Formula	Case	Theory	Remark	Δφ_bn (positive if EWF rises) [eV]
H-for-O substitution in a monoclinic HfO2(010) stack with TiN(001) electrodes on both sides	1.8 Å from the electrode's outer plane at interface 1, at a site bonded to 3 Hf + 1 Ti, 9.4×10¹³ per cm²	DFT (r2SCAN)	one site in one model; only its sign was checked against measurements	-0.24
Si_Zr defect in an MIM stack of orthorhombic Hf0.5Zr0.5O2 between TiN(111) electrodes with an excess of 5.6 O/nm²	3.2 Å from the electrode's outer plane at interface 2, in the orthorhombic Hf0.5Zr0.5O2, at a site bonded to 6 O, 6.3×10¹³ per cm²	DFT (PBEsol)	one site in one model; the oxide holds a little charge at the Fermi level; only its sign was checked against measurements	-0.01
oxygen vacancy defect in a monoclinic-phase ZrO2(010) capacitor with top and bottom TiN(001) electrodes and 5.5 more oxygen atoms per nm²	4.2 Å from the electrode's outer plane at interface 2, in the monoclinic ZrO2, at a site bonded to 3 Zr, 9.2×10¹³ per cm²	hybrid DFT (HSE06)	one site in one model; only its sign was checked against measurements	-0.34
V_O in the a-HfO2/W(110) stack (two W(110) electrodes, O excess of 6.2 nm⁻²)	1.4 Å from the electrode's outer plane at interface 2, at a site bonded to 1 Hf + 3 W, 8.8×10¹³ per cm²	DFT (r2SCAN)	one site in one model; only its sign was checked against measurements	0.10